Compound & Symmetry & System & Theory & Remark & Result & lab value \\
\hline
Br$_{6}$GdLa & - & atomically thin sheet & DFT (PBE) & - & magnetic moment 0.88 μB/atom & - \\
Co$_{3}$Ge$_{2}$S$_{2}$ & R$\bar{3}$m, No. 166 & +2.4% uniaxial strain along [0001] & DFT (PBEsol) & - & unit-cell edge length a 5.065 Å; unit cell dimension c 12.59 Å; crystal density 6.875 g/cc; mean NN distance 2.248 Å; distance from cobalt to the closest atom in its first coordination shell 2.130 Å; maximum first-shell bond length around cobalt 2.130 Å & - \\
HfO$_{4}$Zr & P$\bar{4}$m2, No. 115 & +3% biaxial strain in the (001) plane & HSE06@PBE & - & calculated band-gap energy 5.68 eV & - \\
BaO$_{6}$SrZr$_{2}$ & P4/mmm, No. 123 & - & HSE06 hybrid DFT & - & calculated band-gap energy 4.73 eV & - \\
Mg4SiGe & R-3m & +1.6% biaxial strain in the (0001) plane & DFT (PBE) & - & unit-cell edge length a 4.590 Å; unit cell dimension c 21.96 Å; crystal density 2.461 g/cc; mean NN distance 2.752 Å; distance from germanium to the closest atom in its first coordination shell 2.762 Å; maximum first-shell bond length around germanium 2.804 Å & - \\
B$_{2}$Nb$_{2}$Ta & P4/mbm, No. 127 & +1.5% biaxial strain in the (001) plane & vdW-DF-C09 & - & density of electronic states g(E) within roughly 0.2 eV on either side of the Fermi level 0.290 states/eV per atom & - \\
pyrochlore Cd$_{2}$O$_{7}$Ta$_{2}$ & - & +6.75% shear strain between [001] and [110] & DFT (PBEsol) & - & elastic strain energy 16.72 meV/atom; shearing stress (τ) 6.201 GPa & - \\
hexagonal ordered Ba$_{0.5}$Ca$_{0.5}$O & No. 187 & - & DFT (PBEsol) & - & unit-cell edge length a 3.536 Å; unit cell dimension c 6.240 Å; crystal density 5.147 g/cc; mean NN distance 2.526 Å & - \\
Cl$_{2}$F$_{3}$Na$_{5}$ & R$\bar{3}$m, No. 166 & at 3 GPa & r2SCAN meta-GGA & - & volume 14.7 Å³ per atom & - \\
ScN & P63mc & on the lattice of InN & DFT (PBEsol) & - & calculated lowest direct bandgap 2.832 eV & unstrained ScN (rock-salt, Fm-3m): smallest direct gap = 2.1 eV \\
AlIn$_{2}$N$_{3}$ & I$\bar{4}$m2, No. 119 & - & DFT (PBE) & - & volume 14.1 Å³ per atom & - \\
CrGe$_{3}$Sm & P6$_{3}$/mmc, No. 194 & - & DFT (PBE) & - & volume 18.6 Å³ per atom & - \\
InLiO & P4/mmm, No. 123 & -1.6% biaxial strain in the (110) plane & DFT-LDA & - & density of electronic states g(E) within roughly 0.2 eV on either side of the Fermi level 0.149 states/eV per atom; elastic strain energy 4.441 meV/atom; mean in-plane stress (negative in compression) -3.255 GPa & - \\
CaCd$_{2}$O$_{4}$Sr & P4/mmm, No. 123 & - & DFT (PBE) & - & formation enthalpy -1.82 eV per atom & - \\
C$_{5}$Ge$_{2}$Si$_{3}$ & P3m1, No. 156 & -3% biaxial strain in the (0001) plane & PET-OMat-S (machine-learned potential) & - & elastic strain energy 34.22 meV/atom; mean in-plane stress (negative in compression) -17.52 GPa & - \\
Hf2Nb3N5 & R-3m & - & r2SCAN meta-GGA & doubtful: it includes the strain energy of another functional's geometry & formation enthalpy -1.39 eV per atom & - \\
B$_{2}$Co$_{3}$Li$_{2}$ & Pbam, No. 55 & - & DFT (PBE) & - & maximum local spin moment 0.000 μ_B & - \\
C$_{2}$GeSi$_{2}$ & R3m, No. 160 & - & rev-vdW-DF2 & - & formation enthalpy 0.59 eV per atom & - \\
Au$_{3}$Pd$_{2}$Pt$_{2}$Rh & P2/m, No. 10 & -1% biaxial strain in the (001) plane & DFT (PBE) & - & unit-cell edge length a 4.889 Å; lattice constant b 2.800 Å; unit cell dimension c 9.494 Å; crystal density 16.83 g/cc; mean NN distance 2.782 Å; distance from gold to the closest atom in its first coordination shell 2.800 Å & - \\
MnSi$_{2}$Ti & P2$_{1}$, No. 4 & -1% uniaxial strain along [001] & DFT (PBEsol) & - & density of electronic states g(E) within roughly 0.2 eV on either side of the Fermi level 0.641 states/eV per atom; DOS spin polarization near E$_{F}$ 4.03 %; maximum local spin moment 0.573 μ_B; elastic strain energy 0.839 meV/atom; tension-positive uniaxial stress -2.033 GPa & - \\
Mg$_{8}$S$_{7}$Se & P3m1, No. 156 & - & DFT (PBE) & - & hole effective mass (harmonic mean over directions) 0.730 m0 & - \\
C$_{5}$Si & P3m1, No. 156 & +1.5% biaxial strain in the (0001) plane, other dimensions held & DFT (PBEsol) & - & electron effective mass 0.42 m0 & - \\
HfO$_{6}$Pb$_{2}$Ti & Imm2, No. 44 & - & DFT (PBEsol) & - & formation enthalpy -2.45 eV per atom & - \\
Mn$_{2}$Ti$_{2}$VZn$_{3}$ & Amm2, No. 38 & - & DFT (PBEsol) & doubtful & unit-cell edge length a 2.966 Å; lattice constant b 5.842 Å; unit cell dimension c 12.54 Å; crystal density 6.921 g/cc; mean NN distance 2.529 Å; distance from titanium to the closest atom in its first coordination shell 2.667 Å & - \\